Calculated properties

gas-phase ligand exchange between Sn(CH3)4 and SiH2Cl2 to form Sn(CH3)3Cl and SiH2ClCH3 / PBE0-D3(BJ)//ωB97X-D3(BJ) (remark: not checked against measurements) / H(products) − H(reactants) at 298 K -44.7 kJ mol⁻¹
gallium phosphide (GaP), v_{P}, total magnetic moment 0 μB for q = -1 and 1 μB for q = -2 / DFT-r2SCAN (remark: one charge is never the lowest (negative U); such barriers missed their lab check, and real ones can be far lower) / classical e⁻ capture barrier (CCD curve crossing, q_initial = -1) 0.02 eV / Marcus-theory energy barrier to electron capture, initial charge -1 0.03 eV / activation barrier for capture of a hole at charge -2, Marcus model 1.99 eV
porous OSG (SiCOH) network of composition Si27C18O45H54 with three Si atoms for every two methyl groups, reaction Si-CH3 + CH3OH → Si-OCH3 + CH4 of one molecule with one Si-CH3 bond, one bond chosen as representative, 1.83 Å long, coordination 3 O + 1 C at the attacked Si and 3 H + 1 Si at the leaving C, angles to the bond at that C 110°, 110°, 112° / PBE0-D3(BJ) on r²SCAN+rVV10 geometries (remark: not checked against measurements; the glass is a bond-switching model) / E(pre-reaction complex) − E(empty glass) − E(free molecule) -0.47 eV
unpassivated (0001) face of hexagonal La2O3, ordered monolayer of the amine C12H27N (R-NH2 → RNH2*, R = dodecyl), 2.99 × 10¹⁴ molecules/cm², 2 per cell / rev-vdW-DF2 (remark: not checked against measurements) / energy change per molecule on reaction of the gas with the uncoated surface (negative if energy is released) -1.60 eV / ΔE_rxn per unit area (vs uncoated surface + gas, negative if exothermic) -4.8 eV/nm²
Sr-substituted polar orthorhombic Hf0.5Zr0.5O2 with Sr on 6.25% of cation sites and 3.12% of the O sites vacant to compensate it, Hf15Zr15Sr2O62 SQS supercell, one configuration, matched to the polar phase's (001) plane at 0% biaxial strain, own lowest-energy orientation / DFT-r2SCAN (remark: not checked against measurements) / ΔE relative to the polar Pca2_1 film 0.0 meV per formula unit
interstitial O defect in the near-interface region of a HfO2/SiO2/Si0.5Ge0.5(001) stack with the Si0.5Ge0.5 strained to match Si, 0.1 Å into the amorphous SiO2 from interface 1, the upper (001) face of Si0.5Ge0.5 against SiO2, bonded to 2 Si at charge 0, bonded to 2 Si at charge -2, Fermi level at the VBM of Si0.5Ge0.5, against O2 molecules / HISS (remark: one site in one model; the defect moves or rebonds away from this site; not checked against measurements) / formation energy (q = -2) -0.67 eV
dissociation of adsorbed RuO(CH2CHCHCH2) into adsorbed Ru(CH2CHCHCH2) and O on O-precovered Ru(10-15) (8.9 O atoms per nm²), A = 1.35 nm² / harmonic transition-state theory on rev-vdW-DF2 (remark: this method missed its lab check on clean surfaces' barriers; the layer rearranges into a higher form than its reference, and a lower one may exist; the search may have missed a lower arrangement of the layer) / decadic logarithm of the forward rate coefficient in s⁻¹ at 200 °C 0.1 / decadic logarithm of the forward rate coefficient in s⁻¹ at 300 °C 2.4 / decadic logarithm of the forward rate coefficient in s⁻¹ at 400 °C 4.0 / 300 °C reverse rate constant per site at unit coverages, log10(k/s⁻¹) 0.8
unsupported w-AlN(0001) film (P6_3mc, 7 cation layers), 2×2 surface cell, positive face with 3 OH⁻ added, negative face with 3 H⁺ added, 1 Y replacing Al per 33 Å² cell, located in the negative face's outermost cation layer / one-shot HSE06 on r²SCAN+rVV10 orbitals and geometries (remark: the same calculation in r2SCAN+rVV10 missed its lab check; includes a lasting rearrangement of the host) / E_seg(Y) relative to the slab's central layers (negative means segregation is preferred) -0.042 eV per Y
gaseous HfFCl3, name: trichlorofluorohafnium / binary-encounter-Bethe (BEB) theory on G0W0 levels//ωB97X-D3(BJ) (remark: not checked against measurements) / electron-impact ionisation rate coefficient for Maxwellian electrons at kT = 2 eV 1.8e-16 m³/s / electron-impact ionisation rate coefficient for Maxwellian electrons at kT = 3 eV 2e-15 m³/s / electron-impact ionisation rate coefficient for Maxwellian electrons at kT = 5 eV 1.6e-14 m³/s / electron-impact ionisation rate coefficient for Maxwellian electrons at kT = 10 eV 9.5e-14 m³/s
thermal ALD of RuAl on Al-terminated RuAl(100) from Ru(acac)3, then AlH3(N(CH3)3), doses: 10 Pa for 2 s then 100 Pa for 10 s, with 5 s purges, acac: acetylacetonate / a mean-field microkinetic model on RPBE//rev-vdW-DF2 (worse than guessing on published processes) (remark: this model missed its lab check; the model has no sink for the precursor's carbon, so any that stays limits growth; some by-products' volatility is assumed; saturation is unsure, as dense layers rebuild the surface; the cycles deposit an excess of the co-reactant's metal, with solid Al2O3 favoured; the co-reactant alone keeps depositing its own metal) / net GPC (Ru, 200 °C) 0.00 atoms/nm²
amorphous phase of In-Ga-Zn-O with 5:1:3 cation stoichiometry, O atom (bonded to 1 Ga and 2 Zn; 3.95 Å from the defect) at two interstitial H from a split H2 (charge 0; as one H on metal and a hydroxyl; the metals nearest to either H are Zn at 1.7 Å, Zn at 2.0 Å, In at 2.5 Å, In at 2.6 Å and In at 2.6 Å) / DFT-r2SCAN (remark: not checked against measurements; a learned potential made the glass; with the core hole its sign may differ) / O 1s binding energy shift in the initial-state approximation, relative to the O mean in the pristine film 0.08 eV / initial-state contribution to the O 1s binding energy shift, referenced to the same atom with no defect present 0.26 eV
amorphous In-Ga-Zn oxide (In:Ga:Zn = 1:4:1), O atom (bonded to 1 In and 2 Ga; 2.35 Å from the defect) at interstitial H (charge -1; as a hydroxyl; nearest metals Zn at 2.7 Å, In at 2.7 Å, In at 3.1 Å, Zn at 3.2 Å and Ga at 3.3 Å) / LAK on r²SCAN geometries (remark: such values missed their lab check; a learned potential made the glass; metals trap two of the electrons, and in HSE06 such forms are almost never as stable as charge +1) / oxygen-17 quadrupolar coupling C_Q 4.30 MHz
baddeleyite-type hafnium oxide, nearest-neighbor Sc_{Hf}–Nb_{Hf} pair, charge-state-specific ground-state geometry / DD-r²SCAN (remark: not checked against measurements) / charge-state transition level (-/0) referenced to the VBM 4.40 eV / rate of change with pressure of ET − EV for the (0/-1) level 24 meV/GPa / pressure coefficient of the depth of the (0/-1) charge transition level below the conduction band edge -16 meV/GPa
reaction SiH* → H* + Si* on Si-terminated Mo3Si(110) precovered with 8.9 C per nm², A = 1.35 nm² / harmonic transition-state theory on rev-vdW-DF2 (remark: this method missed its lab check on clean surfaces' barriers; the surface itself rearranges; the layer rearranges into a higher form than its reference, and a lower one may exist; the barrier may be far too high, as the path may not begin at the reactant's lowest pose; may include a further rebuilding of the surface) / decadic logarithm of the forward rate coefficient in s⁻¹ at 200 °C 4.7 / decadic logarithm of the forward rate coefficient in s⁻¹ at 300 °C 6.2 / decadic logarithm of the forward rate coefficient in s⁻¹ at 400 °C 7.2
ordered Hf0.5Zr0.5O2 (No. 7), nearest-neighbor Ti_{Hf}–Mg_{Hf} pair, polar orthorhombic phase, alternating Hf/Zr (001) layers, charge state 0 / DFT-r2SCAN / net Bader charge of one oxygen atom located 1.0 Å from the centre of the defect -1.31 e / net Bader charge of one oxygen atom located 2.0 Å from the centre of the defect -0.74 e / net Bader charge of one oxygen atom located 2.3 Å from the centre of the defect -1.28 e / Bader charge of one O atom 2.7 Å from the defect center (lower value of the 2 types at that distance) -1.39 e / Bader charge on a single O atom at 2.7 Å from the defect centre, the higher of 2 distinct values there -1.30 e / net Bader charge of one oxygen atom located 2.8 Å from the centre of the defect -1.30 e
reaction 2 WOCl4(g) + 3/2 Si2H6(g) → W(s) + WO2Cl2(g) + 3 SiCl2(g) + 9/2 H2(g) / rev-vdW-DF2 (remark: this method missed its lab check, putting depositions too far uphill) / reaction energy from total electronic energies 1.12 eV / ΔG_rxn (200 °C, each gas at 1 bar) -2.37 eV / ΔG_rxn (300 °C, each gas at 1 bar) -3.03 eV / ΔG_rxn (400 °C, each gas at 1 bar) -3.68 eV